First-principles data

We ran DFT-PBEsol on a neutral nickel monovacancy (site 1 of 2) in delta-NbNi3 (32-atom host supercell, Ni-rich regime) and found that its defect formation energy is 1.74 eV.

We ran rSCAN on the neutral lithium self-interstitial in beta-LiAl (32-atom host supercell, Al-rich regime) (remark: doubtful: it includes the strain energy of another functional's geometry) and found that its defect formation energy is 2.27 eV.

We ran DFT (LDA) on neutral oxygen at an interstitial site in MoWS4 [P-6m2] (24-atom supercell, referenced to the pure elements) (remark: doubtful: it includes the strain energy of another functional's geometry) and found that its defect formation energy is 0.96 eV.

We ran SevenNet-0 (machine-learned potential) on a neutral Ti vacancy (site 3 of 3) in Ti6InAlC2 [P4/mmm] (30-atom cell, from the pure elements) and found that its defect formation energy is 2.97 eV.